{"formula": "IrNi6W", "sg": "Fmmm, #69", "xc": "DFT (r2SCAN)", "states at the Fermi level [per eV per atom]": 0.88}
{"formula": "Cu8AuSe6", "sg": "R-3", "xc": "DFT (r2SCAN)", "states at the Fermi level [per eV per atom]": 0.45}
{"formula": "Zn16PdY2", "sg": "R3m, #160", "xc": "DFT (r2SCAN)", "states at the Fermi level [per eV per atom]": 0.33}
{"formula": "Bi2InTi5", "sg": "I4/mcm, #140", "xc": "DFT (r2SCAN)", "states at the Fermi level [per eV per atom]": 0.82}
{"formula": "Bi2Pd8Sb", "sg": "Immm, #71", "xc": "DFT (r2SCAN)", "states at the Fermi level [per eV per atom]": 0.42}
{"formula": "Pt6NiMg5", "sg": "Immm, #71", "xc": "DFT (r2SCAN)", "states at the Fermi level [per eV per atom]": 0.34}
{"formula": "CaBi3O6", "sg": "R-3", "xc": "DFT (r2SCAN)", "states at the Fermi level [per eV per atom]": 0.25}
{"formula": "Mg3Pt2In", "sg": "Fd-3m", "xc": "DFT (r2SCAN)", "states at the Fermi level [per eV per atom]": 0.40}
{"formula": "CoRu4Ga5", "sg": "P4/mmm", "xc": "DFT (r2SCAN)", "states at the Fermi level [per eV per atom]": 0.78}
{"formula": "Ir4LaB4", "sg": "P42/n, #86", "xc": "DFT (r2SCAN)", "states at the Fermi level [per eV per atom]": 0.25}
{"formula": "Ca3Ir2C", "sg": "C2/c", "xc": "DFT (r2SCAN)", "states at the Fermi level [per eV per atom]": 0.53}
{"formula": "MgMn2C", "sg": "P63/mmc", "xc": "DFT (r2SCAN)", "states at the Fermi level [per eV per atom]": 0.42}